First-principles data

[DFT-r2SCAN] LaIrSi3 (space group I4mm): near-Fermi-level density of states (DOS, window half-width ≈ 0.2 eV) = 0.304 states/eV per atom
[DFT-r2SCAN] BaSi2 (barium disilicide) (space group P6/mmm): near-Fermi-level density of states (DOS, window half-width ≈ 0.2 eV) = 0.582 states/eV per atom, ⟨vF⟩ = 5.967 10⁵ m/s
[DFT-HSE06] Cu2Ta3 (space group I4/mmm), constrained to the V3Cu2 lattice: near-Fermi-level density of states (DOS, window half-width ≈ 0.2 eV) = 0.392 states/eV per atom
[vdW-DF-C09] AuPt6Sb (space group Fm-3m): near-Fermi-level density of states (DOS, window half-width ≈ 0.2 eV) = 0.866 states/eV per atom
[DFT-r2SCAN] rutile ruthenium dioxide, -1.5% equibiaxial strain in (110): near-Fermi-level density of states (DOS, window half-width ≈ 0.2 eV) = 0.513 states/eV per atom, elastic strain energy = 10.69 meV/atom, average of the two in-plane principal stresses (tension taken as positive) = -11.34 GPa
[DFT-PBEsol] Ir3Ga2Al (space group P4/mmm): near-Fermi-level density of states (DOS, window half-width ≈ 0.2 eV) = 0.379 states/eV per atom, G_Hill = 74.14 GPa, aggregate Young's modulus Y (VRH) = 202.0 GPa, C11 = 322.1 GPa, C12 = 202.7 GPa, C13 = 211.2 GPa
[DFT-r2SCAN] ordered YSb0.2P0.8 (space group Immm): near-Fermi-level density of states (DOS, window half-width ≈ 0.2 eV) = 0.097 states/eV per atom
[DFT-HSE06] BiBa3O (space group Pm-3m): near-Fermi-level density of states (DOS, window half-width ≈ 0.2 eV) = 0.486 states/eV per atom
[MS-B86bl] AlPt2La2 (space group Immm): near-Fermi-level density of states (DOS, window half-width ≈ 0.2 eV) = 0.745 states/eV per atom
[DFT (LDA)] TiPtS2Se2 (space group C2/m), on the lattice of SnPtS2Se2: near-Fermi-level density of states (DOS, window half-width ≈ 0.2 eV) = 0.424 states/eV per atom
[vdW-DF3-opt2] Ti5Ir (space group P4/mmm): near-Fermi-level density of states (DOS, window half-width ≈ 0.2 eV) = 1.264 states/eV per atom
[SCAN+rVV10] ZnRh2Co (space group P4/mmm): near-Fermi-level density of states (DOS, window half-width ≈ 0.2 eV) = 0.514 states/eV per atom, ⟨vF⟩ = 4.545 10⁵ m/s, degree of spin polarisation around EF = -31.41 %, largest local spin magnetic moment μ_spin = 2.327 Bohr magnetons
[DFT-PBEsol] Mo4TiSc (space group F-43m), constrained to the ScHfMo4 lattice: near-Fermi-level density of states (DOS, window half-width ≈ 0.2 eV) = 0.802 states/eV per atom, polarization-averaged intraband plasma energy = 4.867 eV, product of resistivity and electron mean free path, averaged over directions = 10.06 10⁻¹⁶ Ω m²
[rSCAN] Te (tellurium) (space group Pm-3m): near-Fermi-level density of states (DOS, window half-width ≈ 0.2 eV) = 0.563 states/eV per atom, ⟨vF⟩ = 15.65 10⁵ m/s
[DFT-PBEsol] Hf3Ir2Cu (space group P4/mmm): near-Fermi-level density of states (DOS, window half-width ≈ 0.2 eV) = 0.636 states/eV per atom
[DFT-HSE06] CoCrNb (space group Imma): near-Fermi-level density of states (DOS, window half-width ≈ 0.2 eV) = 0.625 states/eV per atom
[DFT-r2SCAN] ordered BaHf0.5Ti0.5RhAs2 (space group C222): near-Fermi-level density of states (DOS, window half-width ≈ 0.2 eV) = 0.406 states/eV per atom
[SG4] ZnCu3Sc2 (space group P-3m1): near-Fermi-level density of states (DOS, window half-width ≈ 0.2 eV) = 0.615 states/eV per atom
[WC] Ga2VTa (space group Amm2), +0.8% equibiaxial strain in (001): near-Fermi-level density of states (DOS, window half-width ≈ 0.2 eV) = 0.361 states/eV per atom, ⟨vF⟩ = 3.382 10⁵ m/s
[DFT-PBEsol] SnIrRhHf (space group F-43m): near-Fermi-level density of states (DOS, window half-width ≈ 0.2 eV) = 0.766 states/eV per atom, ⟨vF⟩ = 3.498 10⁵ m/s, polarization-averaged intraband plasma energy = 4.055 eV, product of resistivity and electron mean free path, averaged over directions = 11.87 10⁻¹⁶ Ω m²
[vdW-DF3-opt1] Cu3RhHf2 (space group P4mm), P = 8 GPa: near-Fermi-level density of states (DOS, window half-width ≈ 0.2 eV) = 0.491 states/eV per atom
[HISS] Pb2RuCaO6 (space group R-3): near-Fermi-level density of states (DOS, window half-width ≈ 0.2 eV) = 0.220 states/eV per atom, degree of spin polarisation around EF = 99.96 %, largest local spin magnetic moment μ_spin = 1.738 Bohr magnetons
[DFT-PBEsol] In4GaAsSb4 (space group R3m): near-Fermi-level density of states (DOS, window half-width ≈ 0.2 eV) = 0.051 states/eV per atom
[OFR2] RuAg2Br6 (space group Fm-3m), constrained to the K2RuBr6 lattice: near-Fermi-level density of states (DOS, window half-width ≈ 0.2 eV) = 0.468 states/eV per atom, degree of spin polarisation around EF = -98.83 %, largest local spin magnetic moment μ_spin = 1.348 Bohr magnetons
[DFT-HSE06] Al3Cr (space group I4/mmm) (remark: not the ground state): near-Fermi-level density of states (DOS, window half-width ≈ 0.2 eV) = 0.289 states/eV per atom, degree of spin polarisation around EF = -27.39 %, largest local spin magnetic moment μ_spin = 3.262 Bohr magnetons
[r2SCAN+SOC] Pt3Mo5 (space group Cmmm), constrained to the Nb5Pt3 lattice: near-Fermi-level density of states (DOS, window half-width ≈ 0.2 eV) = 0.931 states/eV per atom
[r2SCAN+SOC] YTiPdCu (space group F-43m) (remark: doubtful: the run may have ended in a false, metastable or unconverged electronic or spin state): near-Fermi-level density of states (DOS, window half-width ≈ 0.2 eV) = 1.100 states/eV per atom, largest local spin magnetic moment μ_spin = 0.006 Bohr magnetons
[DFT (LDA)] PdV3N (space group Pm-3m): near-Fermi-level density of states (DOS, window half-width ≈ 0.2 eV) = 0.931 states/eV per atom, G_Hill = 121.8 GPa, aggregate Young's modulus Y (VRH) = 317.1 GPa, C11 = 465.9 GPa, C12 = 166.8 GPa, C44 = 106.2 GPa
[vdW-DF-cx] AlTl4Ir4B (space group C2/m): near-Fermi-level density of states (DOS, window half-width ≈ 0.2 eV) = 0.377 states/eV per atom
[mBEEF] BaSrAg4Ge2Si2 (space group Amm2), +1.5% biaxial strain in the (001) plane: near-Fermi-level density of states (DOS, window half-width ≈ 0.2 eV) = 0.330 states/eV per atom
[rev-vdW-DF2] AlTa5 (space group Cmmm): near-Fermi-level density of states (DOS, window half-width ≈ 0.2 eV) = 0.951 states/eV per atom
[DFT-PBEsol] LiBC (lithium borocarbide) (space group P-6m2): near-Fermi-level density of states (DOS, window half-width ≈ 0.2 eV) = 0.049 states/eV per atom